DFT results

r2SCAN+rVV10 + transition-state theory with a kT/h prefactor gives an O vacancy near the interface of SiO2 on Si(001) (0.0 Å into the Si from interface 1, total charge 0, reaction: Si-Si + HF → Si-F + H-Si) (remark: one path at one site in one model; an end point may not be fully relaxed; more than one step, with one saddle converged; the path dips below its start; the reactants have a lower arrangement; not checked against measurements) a log10 of the zero-point-corrected forward rate per second (at 125 °C) of -3.2 and a log10 of the zero-point-corrected forward rate per second (at 400 °C) of 3.6.